ScPtPd2 (space group P4/mmm, #123) (at 15 GPa) was studied in r²SCAN (remark: without LO-TO splitting), where its highest-frequency Γ mode without LO–TO splitting equals 252 cm^-1.
calcium orthostannate (space group Pbam, #55) was studied in r²SCAN (remark: without LO-TO splitting), where its highest-frequency Γ mode without LO–TO splitting equals 624 cm^-1.
Within r²SCAN, Mg3Zn2S3Se2 (space group R3m, #160) (-2.25% uniaxial strain along [1-100], other dimensions held) (remark: without LO-TO splitting) is found to have a highest-frequency Γ mode without LO–TO splitting of 400 cm^-1.
BaSrH3Cl (space group C2/m, #12) was studied in r²SCAN (remark: without LO-TO splitting), where its highest-frequency Γ mode without LO–TO splitting equals 1039 cm^-1.
Within r²SCAN, cubic diamond (carbon) (+4.5% shear strain between [110] and [001]) (remark: without LO-TO splitting) is found to have a highest-frequency Γ mode without LO–TO splitting of 1384 cm^-1. In the lab, unstrained C (diamond, Fd-3m) shows a highest zone-centre phonon of 1332 cm⁻¹ (single crystal, Raman).
PtS2Cl2 (space group C2/m) was studied in r2SCAN+D3(BJ) (remark: without LO-TO splitting), where its highest-frequency Γ mode without LO–TO splitting equals 457 cm^-1.
MnNiIrPt (space group Pmmm) was studied in PBEsol (remark: without LO-TO splitting), where its highest-frequency Γ mode without LO–TO splitting equals 250 cm^-1.
Within Stillinger-Weber (force field), HgZnSeS (space group Cc, #9) (-1.2% uniaxial strain along [010]) (remark: without LO-TO splitting) is found to have a highest-frequency Γ mode without LO–TO splitting of 433 cm^-1.
Sc2CuGa3 (space group P3m1, #156) was studied in PBEsol (remark: without LO-TO splitting), where its highest-frequency Γ mode without LO–TO splitting equals 266 cm^-1.
Within PBEsol, BaPtAu4 (space group Cmmm) (at 2 GPa) (remark: without LO-TO splitting) is found to have a highest-frequency Γ mode without LO–TO splitting of 187 cm^-1.
CaLa2Ir (space group R3m, #160) (at 2 GPa) was studied in r²SCAN (remark: without LO-TO splitting), where its highest-frequency Γ mode without LO–TO splitting equals 141 cm^-1.
Within r²SCAN, MgZrTiO5 (space group Cmc21) (at 8 GPa) (remark: without LO-TO splitting) is found to have a highest-frequency Γ mode without LO–TO splitting of 794 cm^-1.
Ag2MgGeTe4 (space group I-42m, #121) (on the lattice of K2MgGeTe4) was studied in PET-OMAD-S (machine-learned potential) (remark: without LO-TO splitting), where its highest-frequency Γ mode without LO–TO splitting equals 227 cm^-1.
Hf5Pt3 (space group P-4m2, #115) (+1% uniaxial strain along [001]) was studied in PBEsol (remark: without LO-TO splitting), where its highest-frequency Γ mode without LO–TO splitting equals 233 cm^-1.
Ti3AlC (space group Pm-3m, #221) (+1.5% uniaxial strain along [110]) was studied in HSE06 (remark: without LO-TO splitting), where its highest-frequency Γ mode without LO–TO splitting equals 723 cm^-1.
BC8 silicon (at 2 GPa) was studied in GFN1-xTB (tight binding) (remark: without LO-TO splitting), where its highest-frequency Γ mode without LO–TO splitting equals 415 cm^-1. Experiment gives Si (diamond, Fd-3m) at ambient pressure a highest zone-centre phonon of 520.2 cm⁻¹ (single crystal, 298 K, Raman scattering).
InGa3P2Sb2 (space group P3m1, #156) (on the lattice of InAl3P2Sb2) was studied in PET-OMat-S (machine-learned potential) (remark: without LO-TO splitting), where its highest-frequency Γ mode without LO–TO splitting equals 330 cm^-1.
Within r²SCAN, fluorite-type PtSn2 (+2.4% biaxial strain in the (110) plane, other dimensions held) (remark: without LO-TO splitting) is found to have a highest-frequency Γ mode without LO–TO splitting of 132 cm^-1.
Within HSE06, MgNiCuZn (space group F-43m, #216) (at 5 GPa) (remark: without LO-TO splitting) is found to have a highest-frequency Γ mode without LO–TO splitting of 317 cm^-1.
TiMnTe4 (space group P-3m1, #164) (at 1.5 GPa) was studied in r2SCAN+rVV10 (remark: without LO-TO splitting), where its highest-frequency Γ mode without LO–TO splitting equals 281 cm^-1.
Within SG4, CdSiBr6 (space group R-3, #148) (remark: without LO-TO splitting) is found to have a highest-frequency Γ mode without LO–TO splitting of 311 cm^-1.
Within SevenNet-0 (machine-learned potential), InGa3P3Sb (space group R3m, #160) (-0.5% biaxial strain in the (0001) plane) (remark: without LO-TO splitting) is found to have a highest-frequency Γ mode without LO–TO splitting of 344 cm^-1.
Ti2Pd2LiAg (space group Amm2, #38) was studied in PBEsol (remark: without LO-TO splitting), where its highest-frequency Γ mode without LO–TO splitting equals 468 cm^-1.
Zr5Ta (space group P-62m, #189) (on the lattice of Ti5Ta) was studied in HSE06 (remark: without LO-TO splitting), where its highest-frequency Γ mode without LO–TO splitting equals 278 cm^-1.